Simulation summary

We ran r2SCAN on La2Ag2Zn15 [R-3m, no. 166] and found that its hyperbolic window width is 0.00 eV and its mean imaginary dielectric constant ε₂ due to interband transitions at wavelengths of 800 to 2500 nm is 54. When TiNiRuRh [Pmmm, no. 47] is calculated with r2SCAN, the nearest-neighbour bond length d(Ni–Rh) is 2.61 Å and the nearest-neighbour bond length d(Ti–Ru) is 2.61 Å. We ran r2SCAN on Na3LiTc2O6 [C2/m, no. 12] and found that its mh at 7° to [001] is 6.3 m0, its hole effective mass along the b axis is 11 m0 and its hole effective mass at 7° from the normal to the bc plane is 11 m0. We ran r2SCAN on LaNiRh2B [P4/mmm, no. 123] and found that its Fermi-level DOS projected onto La 5d orbitals (per eV per La atom) is 0.042, its Fermi-level DOS projected onto La 4f orbitals (per eV per La atom) is 0.010, its Fermi-level DOS projected onto Ni 3d orbitals (per eV per Ni atom) is 0.14, its Fermi-level DOS projected onto Rh 4d orbitals (per eV per Rh atom) is 0.11 and its Fermi-level DOS projected onto B 2p orbitals (per eV per B atom) is 0.16. We ran HSE06 on KCeGeSe4 [P21, no. 4] and found that its computed electronic band gap is 2.5 eV. We ran r2SCAN on Co2Pd [I4/mmm] and found that its Fermi-level DOS projected onto Co 3d orbitals (per eV per Co atom) is 0.83 and its Fermi-level DOS projected onto Pd 4d orbitals (per eV per Pd atom) is 0.39. When Hf4AuC2As [P-6m2, no. 187] is calculated with r2SCAN, the reflectivity for light of wavelength 450 nm is 36 %, the reflectivity for light of wavelength 550 nm is 37 %, the reflectivity for light of wavelength 633 nm is 44 % and the reflectivity for light of wavelength 650 nm is 49 %. When Sr2Pt3O8 [R-3m] is calculated with r2SCAN, the C11 is 227 GPa, the C12 is 115 GPa, the C13 is 85.0 GPa, the C33 is 152 GPa, the C44 is 29.2 GPa and the C14 is -10.2 GPa. We ran r2SCAN on TaNi7P2 [I4/mmm, no. 139] and found that its hyperbolic window width is 0.00 eV and its mean imaginary dielectric constant ε₂ due to interband transitions at wavelengths of 800 to 2500 nm is 33. We ran r2SCAN on Cs2LiVO4 [Cmc21] and found that its ∂Eg/∂p is 13.8 meV/GPa, its computed volumetric deformation potential of the energy gap is -0.44 eV, its computed volume deformation potential of the minimum direct band gap is -0.53 eV and its bulk modulus under hydrostatic loading is 31.9 GPa. We ran r2SCAN on PaPtBe [P63/mmc] and found that its reflectivity for light of wavelength 450 nm is 50 %, its reflectivity for light of wavelength 550 nm is 53 %, its reflectivity for light of wavelength 633 nm is 57 % and its reflectivity for light of wavelength 650 nm is 58 %. We ran r2SCAN on KNO2 [Cm] and found that its avg. Bader charge (K) is 0.89 e, its avg. Bader charge (N) is 0.47 e and its avg. Bader charge (O) is -0.68 e. We ran HSE06 on fibrous red elemental phosphorus and found that its computed electronic band gap is 2.3 eV. Experimentally, P (black phosphorus, Cmce) has a band gap of 0.3 eV (direct). We ran r2SCAN on yttrium polyphosphate [P21/m, no. 11] and found that its C44 is 28.4 GPa, its C55 is 16.2 GPa, its C66 is 13.5 GPa, its C15 is 12.6 GPa, its C25 is -0.4 GPa and its C35 is 3.7 GPa. When IrSnBi [F-43m, no. 216] is calculated with r2SCAN, the Fermi-level DOS projected onto Ir 5d orbitals (per eV per Ir atom) is 0.47, the Fermi-level DOS projected onto Sn 5s orbitals (per eV per Sn atom) is 0.16, the Fermi-level DOS projected onto Sn 5p orbitals (per eV per Sn atom) is 0.47, the Fermi-level DOS projected onto Bi 6s orbitals (per eV per Bi atom) is 0.11 and the Fermi-level DOS projected onto Bi 6p orbitals (per eV per Bi atom) is 0.44. When Cs5Cu3I2Cl6 [Cmcm, no. 63] is calculated with r2SCAN+rVV10, the 5p-projected electron count per Cs site in the occupied bands is 6.0, the barycentre of the filled part of the Cs 5p band referenced to the valence band edge Ev is -8.41 eV, the 3d-projected electron count per Cu site in the occupied bands is 9.9, the barycentre of the filled part of the Cu 3d band referenced to the valence band edge Ev is -0.93 eV, the 5p-projected electron count per I site in the occupied bands is 5.5 and the barycentre of the filled part of the I 5p band referenced to the valence band edge Ev is -3.19 eV. When Er4Rh7Ge6 [Im-3m, no. 229] is calculated with r2SCAN, the Fermi-level DOS projected onto Er 5d orbitals (per eV per Er atom) is 0.52, the Fermi-level DOS projected onto Rh 4d orbitals (per eV per Rh atom) is 0.46, the Fermi-level DOS projected onto Ge 4s orbitals (per eV per Ge atom) is 0.031 and the Fermi-level DOS projected onto Ge 4p orbitals (per eV per Ge atom) is 0.32. When PmBiO2Br2 [P4mm, no. 99] is calculated with r2SCAN+rVV10 (remark: 4f levels left out), the energy above hull (E_hull) is 0.0 meV/atom, the theoretical density is 7.40 g/cm^3 and the E_form (SOC) is -2.194 eV atom⁻¹. We ran r2SCAN on MgV2Ni9 [P4/mmm] and found that its nearest-neighbour bond length d(V–Ni) is 2.40 Å, its shortest Ni–Ni bond length is 2.46 Å and its nearest-neighbour bond length d(Mg–Ni) is 2.51 Å. We ran r2SCAN on CsH3P2O6 [P-1, no. 2] and found that its B0 is 20 GPa. When Pd6Bi2P [Fm-3m] is calculated with r2SCAN, the reflectivity for light of wavelength 450 nm is 60 %, the reflectivity for light of wavelength 550 nm is 59 %, the reflectivity for light of wavelength 633 nm is 59 % and the reflectivity for light of wavelength 650 nm is 59 %. We ran r2SCAN+rVV10 on Tl2PbIn2Br6 [C2/m] and found that its Vzz(Tl) is -4.89 ×10²¹ V/m², its electric field gradient asymmetry η at the thallium nucleus is 0.81, its Vzz(Pb) is 6.25 ×10²¹ V/m², its electric field gradient asymmetry η at the lead nucleus is 0.19, its Vzz(In) is 0.94 ×10²¹ V/m² and its electric field gradient asymmetry η at the indium nucleus is 0.12. We ran r2SCAN on Dy2CdGe2 [P4/mbm] and found that its Vzz(Cd) is -3.76 ×10²¹ V/m², its electric field gradient asymmetry η at the cadmium nucleus is 0.00, its Vzz(Ge) is -11.4 ×10²¹ V/m², its electric field gradient asymmetry η at the germanium nucleus is 0.38, its magnitude of the Ge quadrupole coupling constant is 54.2 MHz and its Ge NQR frequency ν_NQR (highest line) is 8.93 MHz. We ran r2SCAN+rVV10 shifted to the HSE06 gap on K3Na3SnBr8 [R-3m] and found that its refractive index perpendicular to the c axis at 589 nm is 1.85 and its n (E ∥ c, λ = 589 nm) is 1.83.